Calculations on the V_O defect in C-type Y2O3 (spin-1/2 center with charge -1 and roughly C1 symmetry) with DD-PBE0 on HSE06 geometries yield a net spin magnetization summed over all O sites of 0.37 electrons and a net spin magnetization summed over all Y sites of 0.63 electrons.
Calculations on the Ta_i defect in monoclinic HfO2 (charge 0, spin 1/2, about C1 symmetry, nucleus: Hf with 7 O at 2.03 to 2.26 Å, 5.19 Å from the atom with the most spin) with DD-PBE0 on HSE06 geometries yield a site spin magnetisation (Voronoi-cell integration) of 0.006 electrons.
Calculations on the Si-terminated HfSi(210) slab with NH3 adsorbed (bulk axes b < c < a) with optB88-vdW//rev-vdW-DF2 (remark: the same calculation in rev-vdW-DF2 missed its lab check on binding energies) yield a free energy of adsorption with harmonic vibrational contributions at 200 °C and 10 Pa of -0.20 eV, a free energy of adsorption with harmonic vibrational contributions at 300 °C and 10 Pa of 0.01 eV and a free energy of adsorption with harmonic vibrational contributions at 400 °C and 10 Pa of 0.22 eV.
Calculations on adsorbed Ta[N(CH3)2]4 on the aluminum-terminated (110) surface of Al3Ta with optB88-vdW//rev-vdW-DF2 (remark: the same calculation in rev-vdW-DF2 missed its lab check) yield a formation energy relative to Ta(s), CH4(g), NH3(g) and H2(g) of 4.69 eV.
With r2SCAN, we obtain for Al on N's site in a stack of orthorhombic Hf0.5Zr0.5O2 between TiN(111) electrodes (in the electrode's outer plane at interface 1, at a site bonded to 6 Ti, 6.3×10¹³ per cm²) (remark: one site in one model; the defect moves or rebonds away from this site; includes another atom's leaving its site; includes a wider rearrangement of the stack; far spins add noise; not checked against measurements) a formation energy at the electrode's Fermi level (against fcc Al and N2 molecules) of 5.77 eV.
With transition-state theory on r²SCAN+rVV10, we obtain for the reaction Si-C + H2O → Si-OH + H-C of one molecule with one Si-C bond in amorphous SiOCN network in which 11% of the atoms are hydrogen (simulation cell Si40O40N18C10H14) (single site chosen for a low-energy transition state: bond length 1.98 Å, Si under attack with 3 O and 1 C neighbors, departing C with 2 H and 2 Si neighbors and angles to the bond of 101°, 102° and 140°) (remark: not checked against measurements; the glass is a bond-switching model; no tunnelling or back reaction) a common logarithm of the preexponential factor A in s⁻¹ (T = 25 °C, zero-point contribution included) of 15.1, a log10 of the first-order rate constant in s⁻¹ at 400 °C for a molecule adjacent to the bond of 10.3, a log₁₀ of the pseudo-first-order rate constant per bond in s⁻¹, in equilibrium with gas at 1 bar and 400 °C of 0.2, a common logarithm of the preexponential factor A in s⁻¹ (T = 400 °C, zero-point contribution included) of 14.3, a log10 of the first-order rate constant in s⁻¹ at 900 °C for a molecule adjacent to the bond of 11.8 and a log₁₀ of the pseudo-first-order rate constant per bond in s⁻¹, in equilibrium with gas at 1 bar and 900 °C of 2.3.
With r²SCAN+rVV10, we obtain for a short-circuited capacitor of tetragonal P42/nmc Hf0.5Zr0.5O2(100) with Si-terminated CoSi2(001) electrodes (8 cation planes thick, ordered alloy, clamped to the polar phase's lattice, pseudocubic indices, fourfold axis in the plane along the polar phase's long axis, fluorite-type CoSi2 strained to fit the film, abrupt single-domain model, at the wider of its two interfaces) (remark: not checked against measurements; the electrode is strained by up to 5.1%; the film didn't stay uniform, so its phase and any polarization are only the starting ones; the film reconstructed here) a height of the first electrode layer above the film's outermost cations of 2.47 angstrom, a buckling Δz of the first electrode plane of 0.11 angstrom, an electrode Bader charge (half nearest the interface) of 2.74 e/nm², a mean Bader charge q_Bader of the film's outermost O of -1.49 e and a maximum protrusion of film oxygen beyond the film's outermost cations of 0.85 angstrom.
Calculations on the gas-phase dissociation Mo(SiH3)F5 → MoF5 + SiH3 with B2GP-PLYP-D3(BJ)//ωB97X-D3(BJ) (remark: not checked against measurements) yield a BDE at 0 K of 1.01 eV.
With r2SCAN, we obtain for O_C–O_C in 4H-SiC (P63mc) (4H phase, q = +2, C lattice site with 4 C–Si distances of 1.88–1.90 Å) (remark: such values missed their lab check; the frozen core may make Si's shifts 10 to 20% too large) an initial-state chemical shift of the silicon 2p binding energy for one atom 2.0 Å from the centre of the defect, referenced to the perfect lattice of 1.41 eV, an initial-state chemical shift of the silicon 2p binding energy for one atom 2.1 Å from the centre of the defect, referenced to the perfect lattice of 1.65 eV, an initial-state chemical shift of the silicon 2p binding energy for one atom 2.2 Å from the centre of the defect, referenced to the perfect lattice of 1.70 eV, an initial-state Si 2p BE shift vs. pristine bulk (one atom at 2.6 Å from the defect center, lower-valued of 2 distinct environments there) of 1.56 eV, an initial-state ΔEB(Si 2p) w.r.t. perfect crystal (one atom at r = 2.6 Å from defect center, higher-valued of 2 site types at this r) of 1.66 eV and an initial-state chemical shift of the silicon 2p binding energy for one atom 3.1 Å from the centre of the defect, referenced to the perfect lattice of 1.58 eV.
With r²SCAN with HSE06 band edges, we obtain for the N_O defect in HfZrO4 (P21) (chemically ordered alloy, host site 2a with 2 Zr/1 Hf/1 O coordination, d_avg = 2.21 Å) (remark: this method missed its lab check on levels) a zero-phonon line for electron capture in charge state 0 of 3.52 eV, an E_rel (e⁻ capture at q = 0) of 1.05 eV, an average phonon energy ⟨ħω⟩ for electron trapping at a defect of charge 0 of 54 meV, a HR factor S, lower limit (e⁻ capture, charge state 0) of 19.5, a classical barrier for electron capture by multiphonon emission at a center of charge 0 of 1.44 eV and a full width at half maximum of the emission band at 300 K for electron capture at charge 0 of 0.64 eV.
With rev-vdW-DF2, we obtain for the SiHCl* → SiH* + Cl* step on ruthenium/silicon-terminated CsCl-type RuSi(110) (remark: not checked against measurements) a reaction energy for separately adsorbed reactants and products of 0.54 eV.
Calculations on an O atom (bonded to 1 Ga and 2 Zn; 3.20 Å from the defect) at an O vacancy (charge +2; the missing O was bonded to 2 Ga and 1 Zn; nearest metals Zn at 1.9 Å, Ga at 2.2 Å, Zn at 2.5 Å, Zn at 2.6 Å and Ga at 2.9 Å) in amorphous In-Ga-Zn-O (In:Ga:Zn = 1:1:2) with r2SCAN (remark: not checked against measurements; a learned potential made the glass; includes a lasting rearrangement of the glass; without the cell's charged background, about 0.2 eV higher per unit of positive charge; with the core hole its sign may differ) yield an initial-state O 1s core-level binding energy shift relative to the O average in the defect-free film of -0.74 eV and a ΔEB(O 1s, initial state) with respect to the same site in the defect-free cell of -0.17 eV.
With RPBE ΔSCF on r²SCAN+rVV10 geometries, we obtain for an N atom (bonded to C and Ta) of gaseous (tert-butylimido)tris(dimethylamido)tantalum (Ta(NtBu)(NMe2)3) (isolated molecular species) (remark: its lab check passed, but lacked some of these elements) a N 1s BE (vs. E_vac, one-point calibration to experiment) of 401.62 eV and a N 1s CLS relative to N coordinated to 3 H in an isolated NH3 molecule of -3.90 eV.
With rev-vdW-DF2//r²SCAN+rVV10, we obtain for the etch step (*Si)2(*SiCl)GeCl + HCl(g) → (*Si)2GeCl2 + *SiHCl (HCl breaking the Ge-Si dimer bond; Ge in place of the reacting Si atom) on Si(100)-(2×1) passivated with one Cl per dimer atom (two per dimer) (surface unit cell of 1.18 nm²) (remark: not checked against measurements) an adsorption energy E_ads prior to reaction, with negative values for exothermic adsorption of -0.17 eV and a reaction energy referenced to the separated reactants of 0.32 eV.
With r2SCAN, we obtain for the O_Ge defect in Ge (at the measured lattice, charge -2, atom: Ge with 1 O at 1.83 Å and 3 Ge at 2.44 to 2.56 Å, 1.8 Å from the defect) a ground-state Bader charge of Ge of 0.60 e and a Δq_Bader(Ge) relative to the pristine bulk of 0.60 e.
Calculations on a Zn atom (neighbours O at 1.95, 2.00, 2.00 and 2.08 Å; nearest metal In at 2.97 Å; 2.24 Å from the defect) at an O vacancy (charge +1; the missing O was bonded to 2 In, 1 Ga and 1 Zn; nearest metals Zn at 2.2 Å, In at 2.3 Å, In at 2.3 Å, Ga at 2.5 Å and Zn at 3.3 Å) in amorphous InGaZnO4 with LAK on r²SCAN geometries (remark: not checked against measurements; a learned potential made the glass; the structure isn't a minimum in HSE06; it may ionize in a larger cell; the isotropic part lacks core polarization; this form is never the stable one in HSE06) yield an isotropic part of the ⁶⁷Zn hyperfine interaction of 23.4 MHz, a ⁶⁷Zn hyperfine coupling Axx (smallest-magnitude principal value) of 18.9 MHz, a ⁶⁷Zn hyperfine principal value (intermediate in magnitude) of 20.7 MHz and a ⁶⁷Zn HFC tensor principal value of greatest magnitude of 30.6 MHz.
With LDA, we obtain for wurtzite Al0.75Sc0.25N with Si on 2.08% of the cation sites and C on 2.08% of the anion sites (cell and ions relaxed to zero stress, one Al35Sc12SiCN47 SQS cell, single ferroelectric domain) (remark: not checked against measurements) a 33 component of the piezoelectric stress tensor e of 2.57 C m⁻², a 31 component of the piezoelectric stress tensor e of -0.80 C m⁻², a 15 component of the piezoelectric stress tensor e of -0.29 C m⁻² and a piezoelectric stress constant e31,f of a clamped thin film of -2.34 C m⁻².
With r²SCAN-D4//PBE0-D3(BJ), we obtain for the gas-phase reaction TiCp2(NMe2)2 → TiCp2H(NMe2) + MeN=CH2 (remark: not checked against measurements) a one-step activation enthalpy at 298 K of 184.0 kJ mol⁻¹.
Calculations on a Ta atom (in C10H31N5Ta; bonded to 5 N, and to O of the surface) of reacted Ta(NMe2)5 (turned into C10H31N5Ta (with H from the slab, on O)) on amorphous Al2O3 with 7.2 OH per nm² (coverage 0.45 per nm²) with r²SCAN ΔSCF on r²SCAN+rVV10 geometries (remark: not checked against measurements; one small patch, and a learned potential made the glass; the surface is metastable, as it has a lower form; other products may be lower; less sure for a transition metal in a compound) yield a core-level Ta 4f7/2 binding-energy shift (relative to Ta bonded to 5 N in gaseous Ta(NMe2)5) of 0.47 eV, an initial-state part of the Ta 4f7/2 shift (relative to Ta bonded to 5 N in gaseous Ta(NMe2)5) of 1.11 eV and a final-state (screening) part of the Ta 4f7/2 shift (relative to Ta bonded to 5 N in gaseous Ta(NMe2)5) of -0.64 eV.
With ωB97M-V//ωB97X-D3(BJ), we obtain for the fragmentation pathway [SF3Br]⁺ → SF3 + [Br]⁺ (gas phase) (remark: not checked against measurements) a dissociation energy (T = 0 K) of 3.83 eV.
With rev-vdW-DF2, we obtain for P on S's site beside a vacancy of S across the layer in free-standing monolayer 2H-WS2 (remark: not checked against measurements) an association energy (positive = bound) for neutral defects of 0.07 eV.
Calculations on the gas-phase dissociative ionization e⁻ + ReO(NMe2) → ReO⁺ + NMe2 + 2 e⁻ with CCSD(T)//ωB97X-D3(BJ) (remark: not checked against measurements; some of this molecule's thresholds have a large triples correction; a ground state's spin is unsure) yield a thermodynamic energy threshold E_thr at 0 K of 12.38 eV.
Calculations on ZnEt2 adsorbed on bare β-Mo2N(001) (coverage 0.69 per nm², reacted: split into Zn (on Mo) and 2 × C2H5 (on Mo), 2 Zn-C bonds opened) with r²SCAN+rVV10 (remark: this method missed its lab check; the surface is metastable, as it has a lower form; other products may be lower) yield an adsorption energy with surface reaction, referenced to the gas-phase molecule (exothermic negative) of -2.60 eV.
Calculations on cation-codoped polar orthorhombic Hf0.5Zr0.5O2 containing Sc (12.5% of cation sites) and Ta (12.5% of cation sites) (zero stress, one Hf12Zr12Sc4Ta4O64 SQS supercell, coherent switching, oxygen moving across the cation planes, Pbcm pathway) with HSE06 on r²SCAN+rVV10 geometries yield a computed electronic band gap (at the transition state) of 5.05 eV.